DFT results

## Ta2C (ditantalum carbide) (P-3m1), Hf diffusion by exchange with a vacancy, at a Ta lattice site with a paired Ta vacancy, rich limits bounded by the pure elements or by spontaneously forming vacancies, no competing compounds included
PBEsol on r²SCAN geometries results
remark: the same calculation in r2SCAN missed its lab check; diffusion in real samples may be far faster
activation energy of diffusion with equilibrium vacancies (Ta-rich): 8.89 eV
activation energy of diffusion with equilibrium vacancies (C-rich): 7.89 eV

## short-circuited Mo(110)/Hf0.5Zr0.5O2(001)/Mo(110) capacitor with a polar Pca2_1 film, 8 cation layers thick, ordered alloy, bcc Mo strained to match the film, abrupt interfaces, single domain, polarization relative to cubic fluorite, 1/6 extra O per outermost cation at the top interface, P pointing away from that interface
TASK on r²SCAN+rVV10 geometries results
remark: not checked against measurements
out-of-plane electric field in the film (negative if it opposes the polarization): 1.3 MV/cm

## amorphous oxide with a metal composition of In:Ga:Zn = 1:4:1, Ga atom (bonded to 4 O at 1.82 to 1.88 Å) (the highest in coupling of 3 such), quenched, defect-free, sample ID 6
LAK on r²SCAN geometries results
remark: such values missed their lab check; a learned potential made the glass
quadrupole coupling C_Q of ⁷¹Ga: 31.5 MHz

## single Mn adatom on 3% biaxially tensile-strained Ag(111)
transition-state theory on RPBE with r²SCAN+rVV10's prefactor results
remark: not checked against measurements; only a scale, as the barrier is under 3 kT
rate per path of hopping in the easiest direction (25 °C): 4.1e+11 s⁻¹
rate per path of hopping in the easiest direction (100 °C): 5.4e+11 s⁻¹
rate per path of hopping in the easiest direction (250 °C): 7.5e+11 s⁻¹
rate per path of hopping in the easiest direction (400 °C): 9e+11 s⁻¹

## α-aluminum(III) oxide, pair made of Y replacing Al and Ga replacing Al, charge -1, spin 1/2, about C1 symmetry, nucleus: O with 3 Al at 1.84 to 1.94 Å and 1 Ga at 1.94 Å, 1.94 Å from the atom with the most spin
r²SCAN on HSE06 geometries results
remark: this charge is never the stable one
quadrupole coupling eQVzz/h of ¹⁷O: 1.80 MHz
net spin on the atom (in its Voronoi cell): 0.079 electrons

## Ge (germanium), pair made of Bi on a lattice site and Al on a lattice site, at the measured lattice, charge 0, atom: Bi with 1 Al at 2.68 Å and 3 Ge at 2.68 Å, part of the defect
HSE06 ΔSCF on r²SCAN geometries results
remark: such values missed their lab check, which had only other elements; one k-point can split like atoms by about 0.3 eV; the frozen core may make Bi's shifts too large
core-level Bi 4f binding-energy shift (relative to Bi on Ge's site at charge +1): -0.45 eV

## orthorhombic perovskite lead(II) zirconate (Pbam), C interstitial
DD-RSH-CAM results
remark: this charge state isn't settled
distance from the C atom to its nearest neighbour, O (charge +4): 1.26 Å
distance from the C atom to its nearest neighbour, O (charge -2): 1.43 Å

## HCOOH* → HCO* + OH* step on acac-precovered Ru(10-15) (1.8 acac nm⁻²), 1.69 nm² cell, acac: acetylacetonate
optB88-vdW//rev-vdW-DF2 results
remark: the same calculation in rev-vdW-DF2 missed its lab check on clean surfaces' barriers
activation barrier from the adsorbed reactant: 0.43 eV
reverse activation barrier from the separately adsorbed products: 1.38 eV

## Al2SbAs (P-4m2), I on As's site, an ordered alloy
r²SCAN+rVV10 results
Bader charge of the I atom (defect charge +2): -0.81 e

## Al3Sc (Pm-3m), L12 structure, in biaxial tension in (111), equal strains in the plane, free along its normal
r2SCAN meta-GGA results
remark: past the first instability in r2SCAN
stiffness of the softest long-wavelength acoustic wave (at 12% biaxial strain): 10.2 GPa
stiffness of the softest long-wavelength acoustic wave (at 14% biaxial strain): 4.0 GPa

## RuTi (Pm-3m), interstitial N, under 1 bar of N2, if no compound forms
r2SCAN meta-GGA results
remark: not checked against measurements; beyond the dilute limit, so only a formal value
log10 of the solubility in N atoms per host atom (100 °C): -1.5

## Si vacancy defect near the (001) Si/Al2O3 interface, 0.4 Å into the Si from interface 2, the lower (001) face of Si against Al2O3, at a site bonded to 2 O + 2 Si, Fermi level at the VBM of Si, against Si
r2SCAN meta-GGA results
remark: one site in one model; includes a wider rearrangement of the stack; not converged with the cell's size; not checked against measurements
formation energy (charge 0): 3.07 eV
formation energy (charge -1): 3.28 eV

## Mo(211) surface carrying 4.1 adsorbed sulfur atoms per nm², with no termination before adsorption, 0.97 nm² surface cell
r²SCAN+rVV10 results
remark: from a provisional projection; r2SCAN+rVV10's magnetism here may be an artefact
mean S-Mo ICOHP (added S bonded to 4 Mo): -2.58 eV
mean S-Mo bond order ICOBI (added S bonded to 4 Mo): 0.41

## Cl-segregated Ru(0001)/TaN(0001) coincidence interface, with TaN in the WC prototype and Ta-terminated, Ru replaced by a solute atom 3.3 Å from the interface, coverage one solute per 1.01 nm², 16 and 13 surface cells matched, relative rotation 13.9°, TaN strained 2.2% and 2.2%
r2SCAN meta-GGA results
remark: not checked against measurements; an idealized interface, with no sites tried inside the TaN
segregation energy from a substitutional site in bulk Ru (negative if bound): -0.64 eV

## In-Zn-O in the amorphous phase (In:Zn at. ratio 5:1), O atom (bonded to 3 In; 3.22 Å from the defect) at an O vacancy (charge +2; the missing O was bonded to 1 In and 2 Zn; nearest metals Zn at 2.0 Å, Zn at 2.1 Å, In at 2.3 Å, Zn at 3.2 Å and In at 3.6 Å)
r2SCAN meta-GGA results
remark: not checked against measurements; a learned potential made the glass; without the cell's charged background, about 0.2 eV higher per unit of positive charge; with the core hole its sign may differ
initial-state O 1s binding-energy shift (relative to its element's mean in the defect-free film): -0.06 eV
initial-state O 1s binding-energy shift (relative to the same atom without the defect): 0.13 eV

## the reaction Si3H8* → SiH3SiH2* + SiH3* on Co/Si-terminated CoSi(100) precovered with 0.6 iPr-dad per nm², 1.56 nm² cell, iPr-dad: 1,4-diisopropyl-1,4-diazabutadiene
rev-vdW-DF2 results
Si-Si distance in the transition state (breaking bond): 3.52 Å
magnitude of the transition state's imaginary frequency (rigid slab): 132 cm-1
net Bader charge on the adsorbate in the transition state: -0.01 e
zero-point correction to the forward barrier: -0.01 eV

## the aqueous cleavage of the Si-As bond of SiF3-AsH2 (a cluster model of arsenic-doped silicon) by HF2⁻, 3 further explicit waters, etchant at 1 mol/L, an alternative to the lowest path found, associative path
LC-ωPBE-D3(BJ)/SMD//B3LYP-D4 results
remark: this method missed its lab check; rough, as a constrained structure stands in for a saddle
Gibbs energy barrier at 25 °C (largest rise from the reactants or any minimum reached first): 34.2 kJ/mol

## α-cristobalite SiO2(101) with 4.9 single silanols per nm², band of the Si-O stretch of O bonded to Mo and Si (mixed with the Mo-O stretch of O bonded to Mo and Si; one mode per cell) at the reacting site before the step O-MoOCl3* + H2S → O-MoOCl2(SH)* + HCl (earlier: MoOCl4 binds at O-H and loses Cl as HCl), 1.6 nm² cell
r²SCAN+rVV10 results
remark: not checked against measurements
infrared intensity (per cell, field normal to the surface): 440 km/mol

## amorphous InGaZnO4 with 6.9 OH per nm², surface Zn atom (bonded to 3 O, and to N of the adsorbate; 1.0 Å below the adsorbate-free surface's top heavy atom) beside intact adsorbed (3-dimethylaminopropyl)dimethylindium, coverage 0.86 per nm²
r²SCAN on r²SCAN+rVV10 geometries results
remark: one small patch, and a learned potential made the glass; the surface is metastable, as it has a lower form; partly dissociated, with a bond stretched by over 18%; a bond of the surface opens
Bader charge of Zn (ground state): 1.29 e
Bader charge of Zn (with the core hole, counting its charge): 1.87 e

## bare Ta(110), surface Ta atom (bonded to 10 Ta, and to C of the adsorbate; level with the adsorbate-free surface's top heavy atom) beside the adsorbed product of the step AlMe2* → AlMe* + Me* (earlier: AlMe3 monomer dissociates at its bond to Me), coverage 0.81 per nm²
r²SCAN on r²SCAN+rVV10 geometries results
remark: the product may have lower forms
Bader charge of Ta (ground state): 0.19 e
Bader charge of Ta (with the core hole, counting its charge): -0.52 e

## Ti2AlN (P6_3/mmc), Ag interstitial migration
optB86b-vdW on r²SCAN geometries results
remark: not checked against measurements
migration barrier (within the (001) plane): 0.17 eV
upper bound on the migration barrier (in all three dimensions): 9.58 eV
solution energy at the highest saddle (against bulk Ag): 2.57 eV

## otherwise hydrogen-covered (110) surface of silicon, reaction Ga(CH3)2* + H* → GaCH3* + CH4(g) (elimination from an adsorbed fragment; the group's CH3 leaves with the other site's H, and its Ga atom bonds to that site) at two bonded surface atoms (Si-Ga(CH3)2 and Si-H), 1.25 nm² supercell
HSE06-D3(BJ)//r²SCAN+rVV10 results
remark: not checked against measurements
activation barrier: 2.11 eV
reverse barrier (from the adsorbed products): 1.21 eV

## hydroxylated monoclinic HfO2(-111), with 2.3 terminal OH and 2.3 bridging OH per nm², reaction O-H* + BBr3 → O-BBr2* + HBr (first ligand exchange), 1.31 nm² supercell
r²SCAN+rVV10 results
remark: this method missed its lab check on barriers; a higher saddle may lie on the way; a lower path may exist; the path ends above the lowest product, and the step's own rise may be far lower; the products lie above the transition state; the saddle covers only a later part of the step
overall barrier (largest rise from any state to a later one, desorption included): 1.69 eV

## non-defect Si-O bond near the interface of a-SiO2 covered by a-Y2O3, 0.7 Å into the amorphous SiO2 from interface 1, total charge 0, reaction: among the atoms of Si-O + a free H atom, a step that breaks Y-O, Y-O and Si-O and forms Y-O, Y-O, Y-O and O-H
HISS results
remark: one path at one site in one model; an end point may not be fully relaxed; may include a change elsewhere in the stack; not checked against measurements
reaction energy (final less initial state): -0.58 eV